Computed values

Within r2SCAN, Ba3Sr2Ta2Nb2O15 (space group P3m1) (remark: doubtful: the cell and its end members may not have kept one structure) is found to have an enthalpy of mixing ΔH_mix from the P-3m1 end members Ba5Ta2Nb2O15 and Sr5Ta2Nb2O15 of 10.06 meV/atom.